Simulation summary

With DFT-PBEsol, we obtain for the (110) surface of half-Heusler YNiBi (9.0 Å film) a work function of 3.56 eV.
With DFT-PBEsol, we obtain for the (010) surface of TiSi in Cmmm (8.2 Å film) a work function of 3.65 eV.